DFT results

[SCAN] ScPt3B in Pm-3m (remark: doubtful: the average over energy may be far from the value at the Fermi level itself, and can even change the other way): D(E) averaged from about 0.2 eV below to about 0.2 eV above E_F = 0.561 states/eV per atom
[DFT-LDA] Zr3InN4 in Pm-3m, #221: D(E) averaged from about 0.2 eV below to about 0.2 eV above E_F = 0.299 states/eV per atom
[DFT-LDA] Pt4Zn3Ge3 in P2/m, #10: D(E) averaged from about 0.2 eV below to about 0.2 eV above E_F = 0.278 states/eV per atom
[GGA-PBE] CoNiSi2 in P4/mmm, #123, -3.6% (100) biaxial strain, out-of-plane dimension fixed: D(E) averaged from about 0.2 eV below to about 0.2 eV above E_F = 0.461 states/eV per atom
[GGA-PBE] VTiTe4 in P2/m, #10: D(E) averaged from about 0.2 eV below to about 0.2 eV above E_F = 0.569 states/eV per atom, spin polarization around the Fermi energy = 56.47 %, largest on-site spin moment = 1.954 Bohr magnetons
[LAK] Pt5PdGe2Si in Amm2, #38: D(E) averaged from about 0.2 eV below to about 0.2 eV above E_F = 0.205 states/eV per atom
[vdW-DF-cx] Ba2TiTaO6 in P4/mmm, #123, (001)-plane biaxial strain: -0.75%: D(E) averaged from about 0.2 eV below to about 0.2 eV above E_F = 0.210 states/eV per atom, E_strained − E_unstrained = 1.919 meV atom⁻¹, avg. in-plane stress (+ = tension) = -3.092 GPa
[GGA-PBE] rock-salt LuS in Fm-3m: D(E) averaged from about 0.2 eV below to about 0.2 eV above E_F = 0.410 states/eV per atom, avg. Fermi velocity v_F = 9.538 10⁵ m/s
[GGA-PBE] AgCu5Sn2 in Pm, #6, uniaxial [001] strain of +2.4%, laterally clamped: D(E) averaged from about 0.2 eV below to about 0.2 eV above E_F = 0.278 states/eV per atom, E_strained − E_unstrained = 3.818 meV atom⁻¹, longitudinal stress in uniaxial tension (+) or compression (−) = 3.141 GPa
[LDA (VWN)] EuAg3Hg2 in Cmmm, #65 (remark: doubtful): D(E) averaged from about 0.2 eV below to about 0.2 eV above E_F = 0.740 states/eV per atom, spin polarization around the Fermi energy = 38.14 %
[SCAN] NaCl-type columbium carbide, keeping the NbN lattice: D(E) averaged from about 0.2 eV below to about 0.2 eV above E_F = 0.341 states/eV per atom, avg. Fermi velocity v_F = 8.651 10⁵ m/s
[GGA-PBEsol] Co2ZnC in Fm-3m, #225: D(E) averaged from about 0.2 eV below to about 0.2 eV above E_F = 0.747 states/eV per atom, avg. Fermi velocity v_F = 1.970 10⁵ m/s
[GGA-PBEsol] Si5C4Ge in R3m, at 7.5 GPa: D(E) averaged from about 0.2 eV below to about 0.2 eV above E_F = 0.122 states/eV per atom
[optB88-vdW] NbSiC2 in P63mc: D(E) averaged from about 0.2 eV below to about 0.2 eV above E_F = 0.424 states/eV per atom
[DFT-LDA] Pb2HfNbO6 in P4/mmm, #123: D(E) averaged from about 0.2 eV below to about 0.2 eV above E_F = 0.366 states/eV per atom
[rev-vdW-DF2] WReTe4 in P-6m2, #187: D(E) averaged from about 0.2 eV below to about 0.2 eV above E_F = 0.600 states/eV per atom, modulus of rigidity (Hill average) = 18.89 GPa, Hill Young's modulus E_H = 47.61 GPa, second-order elastic constant C11 = 69.09 GPa, second-order elastic constant C12 = 39.01 GPa, second-order elastic constant C13 = 12.62 GPa
[GGA-PBE] SrTiPt2Ga2 in Imm2, at 2 GPa: D(E) averaged from about 0.2 eV below to about 0.2 eV above E_F = 0.699 states/eV per atom
[optB88-vdW] SrRuN2 in P4/nmm, #129: D(E) averaged from about 0.2 eV below to about 0.2 eV above E_F = 0.612 states/eV per atom
[r2SCAN meta-GGA] TaNbWC3 in Imm2: D(E) averaged from about 0.2 eV below to about 0.2 eV above E_F = 0.381 states/eV per atom
[GGA-PBEsol] PbSiC2 in Pmm2: D(E) averaged from about 0.2 eV below to about 0.2 eV above E_F = 0.337 states/eV per atom, avg. Fermi velocity v_F = 7.066 10⁵ m/s
[GGA-PBE] WHfSi2 in Pmc21, #26: D(E) averaged from about 0.2 eV below to about 0.2 eV above E_F = 0.603 states/eV per atom
[revPBE] TaWMo2 in P2/m, #10, +2% (001) biaxial strain, out-of-plane dimension fixed: D(E) averaged from about 0.2 eV below to about 0.2 eV above E_F = 0.435 states/eV per atom, avg. Fermi velocity v_F = 6.842 10⁵ m/s, E_strained − E_unstrained = 23.20 meV atom⁻¹, avg. in-plane stress (+ = tension) = 10.49 GPa
[r2SCAN meta-GGA] TiSi in Cmmm, +2.4% biaxial strain in the (100) plane, other dimensions held: D(E) averaged from about 0.2 eV below to about 0.2 eV above E_F = 0.539 states/eV per atom
[GGA-PBEsol] MnSiSb2 in P3m1, #156, (0001)-plane biaxial strain: -1.5%: D(E) averaged from about 0.2 eV below to about 0.2 eV above E_F = 0.480 states/eV per atom, avg. Fermi velocity v_F = 4.082 10⁵ m/s, spin polarization around the Fermi energy = -41.90 %, largest on-site spin moment = 3.200 Bohr magnetons